{"formula": "Cd contact to SiGe (110)", "xc": "r2SCAN with HSE06 band edges", "electron barrier [eV]": 0.859, "hole barrier [eV]": 0.175}
{"formula": "cubic YN (100) on a rhombohedral SrZrN2 (10-14) substrate", "xc": "r2SCAN+rVV10", "work of separation [J/m²]": 2.25, "shortest distance across [Å]": 2.37, "interface dipole [eV]": 0.569}
{"formula": "Nb2CP", "sg": "P6_3/mmc, No. 194", "observed": "density 7.09 g/cm³ (theoretical density from lattice parameters)", "xc": "DFT-r2SCAN", "density [g/cm³]": 6.95, "energy above competing phases [meV/atom]": 11, "cohesive energy [eV/atom]": 6.85, "states at Fermi level [per eV per atom]": 0.33}
{"formula": "tetragonal ZrO2 (101)/trigonal SnS2 (0001) interface", "xc": "r2SCAN+rVV10 with HSE06 band edges", "valence offset (film less substrate) [eV]": -0.229, "conduction offset (film less substrate) [eV]": 3.18}
{"formula": "Tl2Ge2O7", "sg": "P41212", "xc": "DFT-r2SCAN", "bulk modulus [GPa]": 139}
{"formula": "hexagonal GaN (10-10) on an orthorhombic Al4CO4 (110) substrate", "xc": "r2SCAN+rVV10", "work of separation [J/m²]": 1.49, "shortest distance across [Å]": 1.97, "interface dipole [eV]": -0.690}
{"formula": "Ta2V4O9", "sg": "P-3c1", "xc": "DFT-r2SCAN", "net moment [μB/atom]": 0.00}
{"formula": "interface of PbSnO3 with CaSnO3, coherently strained to (001)-oriented NdScO3", "xc": "a dielectric-dependent hybrid + spin-orbit coupling", "hole barrier from the first layer into the second [eV]": 1.32, "calculated first layer's gap [eV]": 3.06, "calculated second layer's gap [eV]": 4.69}